HISS run on U2RuGa8 (space group P4/mmm, #123) (remark: not the ground state) finished: D(E) averaged from about 0.4 eV below to about 0.4 eV above EF = 0.262 states/eV per atom, spin polarization near the Fermi level = -12.25 %, largest on-site spin moment = 2.373 μB
GGA-PBEsol run on Nb7V (space group I4/mmm, #139), Zr_V, 1 in 4 finished: D(E) averaged from about 0.4 eV below to about 0.4 eV above EF = 1.433 states/eV per atom